{"formula": "BiCd2AlO6", "sg": "P21/c", "case": "(11-2) surface", "xc": "r²SCAN+rVV10", "surface energy γ [J m⁻²]": 1.42}
{"formula": "ScHf₃N₄", "sg": "Pm3̄m", "xc": "r²SCAN+rVV10", "modulus of rigidity (G) [GPa]": 189, "tensile modulus [GPa]": 460}